Simulation summary

## Al2NP (R3m, rhombohedral), Ga dopant on an Al site (Ga_Al) (4-fold site), 1-in-14 replacement
HSE06 results
calculated gap between filled and empty levels: 0.181 eV

## W3TeSe5, two-dimensional (2D) nanosheet
PBEsol results
mean in-plane Young's modulus of the sheet: 119.1 N/m

## indium arsenide (P3m1, trigonal), neutral In monovacancy (V_In), 36 atoms per supercell
HSE06+D3(BJ) results
largest spin moment on one atom: 0.109 μB

## 2H-silicon carbide(10-10) slab (P63mc, hexagonal), 10.7 Å layer with hydrogen surface passivation
r²SCAN results
electron affinity: 1.99 eV

## orthorhombic tungsten phosphide(001) slab, 6.3 Å thick film
PBE results
mean distance to the nearest neighbour: 2.458 Å
distance between the film's outermost nuclei: 5.306 Å
shortest distance between two atoms: 2.449 Å

## ScTiN2 (Pmmn, orthorhombic), neutral N monovacancy (V_N) (next to 2 Sc and 4 Ti), supercell size: 32 atoms, reference: pure elements
SCAN results
remark: doubtful: it includes the strain energy of another functional's geometry
formation energy: 3.82 eV

## AlCu(110) slab (P4/mmm, tetragonal), 6.0 Å thick film
r²SCAN results
remark: doubtful: it includes the strain energy of another functional's geometry
surface energy: 1.32 J/m2

## Bi3Sb3Se5S4, two-dimensional (2D) nanosheet
LAK results
remark: doubtful: it includes the strain energy of another functional's geometry
formation energy: -0.27 eV/atom

## CdZnSSe (P3m1, trigonal), neutral Cd monovacancy (V_Cd) (next to 3 S and 1 Se), supercell size: 32 atoms, reference: pure elements
PBE results
formation energy: 3.42 eV

## InGaMgO4(11-20) slab (R3m, rhombohedral), 6.6 Å thick film
LDA results
surface energy: 1.39 J/m2

## Ni2Pt4Si3 (Amm2)
r²SCAN results
remark: doubtful: it includes the strain energy of another functional's geometry
formation energy: -0.59 eV/atom

## ordered Ge0.4Si0.6 (P-1, triclinic)
optB88-vdW results
calculated widest gap near the Fermi level: 0.546 eV
calculated gap between filled and empty levels: 0.546 eV